With r2SCAN+U, we obtain for CsCuRu2O8 (R-3, No. 148) a number of electrons in occupied 5p states per Cs atom of 6.0, an E_F-referenced center of mass of the occupied Cs 5p partial DOS of -7.97 eV, a number of electrons in occupied 3d states per Cu atom of 9.3, an E_F-referenced center of mass of the occupied Cu 3d partial DOS of -3.15 eV, a number of electrons in occupied 4d states per Ru atom of 5.3 and an E_F-referenced center of mass of the occupied Ru 4d partial DOS of -6.52 eV. Calculations on Ca4NiCo3Si8O24 (P1, No. 1) with r2SCAN+U yield a number of electrons in occupied 3d states per Ni atom of 8.2, a nickel 3d band centre (filled states only, valence band top at zero) of -2.73 eV, a number of electrons in occupied 3d states per Co atom of 7.2, a cobalt 3d band centre (filled states only, valence band top at zero) of -2.30 eV, a number of electrons in occupied 3p states per Si atom of 0.9 and a silicon 3p band centre (filled states only, valence band top at zero) of -5.64 eV. Calculations on InSn3 (Immm, No. 71) with r2SCAN yield a number of electrons in occupied 5s states per In atom of 1.3, an E_F-referenced center of mass of the occupied In 5s partial DOS of -5.01 eV, a number of electrons in occupied 5p states per In atom of 1.8, an E_F-referenced center of mass of the occupied In 5p partial DOS of -3.73 eV, a number of electrons in occupied 5s states per Sn atom of 1.5 and an E_F-referenced center of mass of the occupied Sn 5s partial DOS of -6.82 eV. With r2SCAN+rVV10, we obtain for In4SnSe7 (Pmn21) a number of electrons in occupied 4p states per Se atom of 4.5 and a selenium 4p band centre (filled states only, valence band top at zero) of -2.30 eV. With r2SCAN+rVV10, we obtain for Cs4SeF2 (Cmcm, No. 63) a number of electrons in occupied 5p states per Cs atom of 5.9, a cesium 5p band centre (filled states only, valence band top at zero) of -8.64 eV, a number of electrons in occupied 4p states per Se atom of 5.4, a selenium 4p band centre (filled states only, valence band top at zero) of -0.39 eV, a number of electrons in occupied 2p states per F atom of 5.8 and a fluorine 2p band centre (filled states only, valence band top at zero) of -3.69 eV. Calculations on YZrRu6B4 (Pmmm, No. 47) with r2SCAN yield a number of electrons in occupied 4d states per Y atom of 1.9, an E_F-referenced center of mass of the occupied Y 4d partial DOS of -2.38 eV, a number of electrons in occupied 4d states per Zr atom of 2.8, an E_F-referenced center of mass of the occupied Zr 4d partial DOS of -2.27 eV, a number of electrons in occupied 4d states per Ru atom of 7.2 and an E_F-referenced center of mass of the occupied Ru 4d partial DOS of -2.81 eV. Calculations on Ba2Au4ZnSi3 (P-4m2, No. 115) with r2SCAN yield a number of electrons in occupied 5p states per Ba atom of 6.0, an E_F-referenced center of mass of the occupied Ba 5p partial DOS of -13.34 eV, a number of electrons in occupied 5d states per Au atom of 9.6, an E_F-referenced center of mass of the occupied Au 5d partial DOS of -5.17 eV, a number of electrons in occupied 3d states per Zn atom of 10 and an E_F-referenced center of mass of the occupied Zn 3d partial DOS of -7.80 eV. Calculations on C11H15CuN3O5 (P-1, No. 2) with r2SCAN+rVV10 yield a number of electrons in occupied 2p states per N atom of 4.0, a nitrogen 2p band centre (filled states only, valence band top at zero) of -5.51 eV, a number of electrons in occupied 1s states per H atom of 0.6, a hydrogen 1s band centre (filled states only, valence band top at zero) of -6.52 eV, a number of electrons in occupied 3d states per Cu atom of 9.2 and a copper 3d band centre (filled states only, valence band top at zero) of -2.31 eV. Calculations on CaAgAu (C2/m) with r2SCAN yield a number of electrons in occupied 4d states per Ag atom of 9.9, an E_F-referenced center of mass of the occupied Ag 4d partial DOS of -4.91 eV, a number of electrons in occupied 5d states per Au atom of 9.8 and an E_F-referenced center of mass of the occupied Au 5d partial DOS of -4.63 eV. Calculations on BaRh (Pnma, No. 62) with r2SCAN yield a number of electrons in occupied 5p states per Ba atom of 6.0, an E_F-referenced center of mass of the occupied Ba 5p partial DOS of -13.91 eV, a number of electrons in occupied 4d states per Rh atom of 8.6 and an E_F-referenced center of mass of the occupied Rh 4d partial DOS of -2.19 eV. Calculations on CsKCuBr4 (P2_1/m, No. 11) with r2SCAN+U+rVV10 yield a number of electrons in occupied 4p states per Br atom of 5.6 and a bromine 4p band centre (filled states only, valence band top at zero) of -1.51 eV. With r2SCAN, we obtain for Cu4ZnGe (Cmcm, No. 63) a number of electrons in occupied 4p states per Ge atom of 3.4 and an E_F-referenced center of mass of the occupied Ge 4p partial DOS of -4.12 eV.